SrCu$_{6}$Si$_{4}$ (P$\bar{6}$m2, No. 187) by r²SCAN → interband contribution to ε$_{2}$ at 0.5 eV 91, interband contribution to ε$_{2}$ at 0.75 eV 62, interband contribution to ε$_{2}$ at 1 eV 43, interband contribution to ε$_{2}$ at 1.25 eV 39, interband contribution to ε$_{2}$ at 1.5 eV 30, interband contribution to ε$_{2}$ at 2 eV 16
YPdIn (P$\bar{6}$2m, No. 189) by r²SCAN → interband contribution to ε$_{2}$ at 0.5 eV 31, interband contribution to ε$_{2}$ at 0.75 eV 27, interband contribution to ε$_{2}$ at 1 eV 29, interband contribution to ε$_{2}$ at 1.25 eV 29, interband contribution to ε$_{2}$ at 1.5 eV 18, interband contribution to ε$_{2}$ at 2 eV 14
Re6IrPd (P-6m2) by r²SCAN → interband contribution to ε$_{2}$ at 3 eV 35, interband contribution to ε$_{2}$ at 5 eV 18
Y$_{5}$SiBi$_{4}$ (I4/m, No. 87) by r²SCAN+rVV10 → interband contribution to ε$_{2}$ at 0.5 eV 14, interband contribution to ε$_{2}$ at 0.75 eV 27, interband contribution to ε$_{2}$ at 1 eV 20, interband contribution to ε$_{2}$ at 1.25 eV 14, interband contribution to ε$_{2}$ at 1.5 eV 11, interband contribution to ε$_{2}$ at 2 eV 8.7
YCu$_{2}$Al$_{9}$ (I4$_{1}$/amd, No. 141) by r²SCAN → interband contribution to ε$_{2}$ at 3 eV 15, interband contribution to ε$_{2}$ at 5 eV 4.9
LaScSe$_{2}$ (R3m, No. 160) by r²SCAN → interband contribution to ε$_{2}$ at 0.5 eV 40, interband contribution to ε$_{2}$ at 0.75 eV 66, interband contribution to ε$_{2}$ at 1 eV 36, interband contribution to ε$_{2}$ at 1.25 eV 15, interband contribution to ε$_{2}$ at 1.5 eV 7.7, interband contribution to ε$_{2}$ at 2 eV 3.4
Tb$_{3}$Ir$_{3}$Ga$_{8}$ (Immm, No. 71) by r²SCAN → interband contribution to ε$_{2}$ at 3 eV 18, interband contribution to ε$_{2}$ at 5 eV 9.6
Ca$_{7}$Sn$_{2}$GeN$_{2}$ (Cmmm, No. 65) by r²SCAN → interband contribution to ε$_{2}$ at 3 eV 12, interband contribution to ε$_{2}$ at 5 eV 5.3
WPd$_{6}$Pt (Amm2, No. 38) by r²SCAN → interband contribution to ε$_{2}$ at 0.5 eV 152, interband contribution to ε$_{2}$ at 0.75 eV 101, interband contribution to ε$_{2}$ at 1 eV 71, interband contribution to ε$_{2}$ at 1.25 eV 43, interband contribution to ε$_{2}$ at 1.5 eV 34, interband contribution to ε$_{2}$ at 2 eV 29
GdIr$_{2}$ (Fd$\bar{3}$m, No. 227) by r²SCAN → interband contribution to ε$_{2}$ at 3 eV 13, interband contribution to ε$_{2}$ at 5 eV 7.3
MgNi$_{3}$In$_{2}$ (P6/mmm, No. 191) by r²SCAN → interband contribution to ε$_{2}$ at 3 eV 10, interband contribution to ε$_{2}$ at 5 eV 6.4
NbRhPtZn (I-4m2) by r²SCAN → interband contribution to ε$_{2}$ at 0.5 eV 64, interband contribution to ε$_{2}$ at 0.75 eV 36, interband contribution to ε$_{2}$ at 1 eV 31, interband contribution to ε$_{2}$ at 1.25 eV 28, interband contribution to ε$_{2}$ at 1.5 eV 26, interband contribution to ε$_{2}$ at 2 eV 23
CuAg$_{2}$Zn$_{6}$ (Cmmm, No. 65) by r²SCAN → interband contribution to ε$_{2}$ at 3 eV 12, interband contribution to ε$_{2}$ at 5 eV 2.9
Sr$_{3}$IrGe$_{3}$ (Cmcm, No. 63) by r²SCAN → interband contribution to ε$_{2}$ at 0.5 eV 13, interband contribution to ε$_{2}$ at 0.75 eV 13, interband contribution to ε$_{2}$ at 1 eV 12, interband contribution to ε$_{2}$ at 1.25 eV 15, interband contribution to ε$_{2}$ at 1.5 eV 18, interband contribution to ε$_{2}$ at 2 eV 15
BaPd2GaSn (P4/nmm) by r²SCAN → interband contribution to ε$_{2}$ at 3 eV 5.1, interband contribution to ε$_{2}$ at 5 eV 7.1
La2Au15Sn2 (R-3m) by r²SCAN → interband contribution to ε$_{2}$ at 0.5 eV 121, interband contribution to ε$_{2}$ at 0.75 eV 61, interband contribution to ε$_{2}$ at 1 eV 38, interband contribution to ε$_{2}$ at 1.25 eV 23, interband contribution to ε$_{2}$ at 1.5 eV 17, interband contribution to ε$_{2}$ at 2 eV 13
Ca3La3Ge4 (Amm2) by r²SCAN → interband contribution to ε$_{2}$ at 0.5 eV 14, interband contribution to ε$_{2}$ at 0.75 eV 8.5, interband contribution to ε$_{2}$ at 1 eV 11, interband contribution to ε$_{2}$ at 1.25 eV 15, interband contribution to ε$_{2}$ at 1.5 eV 19, interband contribution to ε$_{2}$ at 2 eV 18
Sc$_{3}$Hf$_{2}$Zn$_{3}$ (Immm, No. 71) by r²SCAN → interband contribution to ε$_{2}$ at 0.5 eV 65, interband contribution to ε$_{2}$ at 0.75 eV 35, interband contribution to ε$_{2}$ at 1 eV 27, interband contribution to ε$_{2}$ at 1.25 eV 24, interband contribution to ε$_{2}$ at 1.5 eV 22, interband contribution to ε$_{2}$ at 2 eV 18
NaNi(CO3)2 (R-3) by r²SCAN+U → interband contribution to ε$_{2}$ at 3 eV 0.75, interband contribution to ε$_{2}$ at 5 eV 0.57
TiP-type ZrAs by r²SCAN → interband contribution to ε$_{2}$ at 0.5 eV 49, interband contribution to ε$_{2}$ at 0.75 eV 40, interband contribution to ε$_{2}$ at 1 eV 34, interband contribution to ε$_{2}$ at 1.25 eV 31, interband contribution to ε$_{2}$ at 1.5 eV 27, interband contribution to ε$_{2}$ at 2 eV 15
Ti$_{2}$Rh$_{9}$Zn (P4/mmm, No. 123) by r²SCAN → interband contribution to ε$_{2}$ at 3 eV 26, interband contribution to ε$_{2}$ at 5 eV 6.4
SrPtGaGe2 (I-4m2) by r²SCAN → interband contribution to ε$_{2}$ at 3 eV 13, interband contribution to ε$_{2}$ at 5 eV 8.9
Sc$_{5}$Co$_{4}$Ru (P4/mmm, No. 123) by r²SCAN → interband contribution to ε$_{2}$ at 3 eV 15, interband contribution to ε$_{2}$ at 5 eV 12
LaNiPtAl$_{2}$ (P4/nmm, No. 129) by r²SCAN → interband contribution to ε$_{2}$ at 3 eV 8.2, interband contribution to ε$_{2}$ at 5 eV 6.2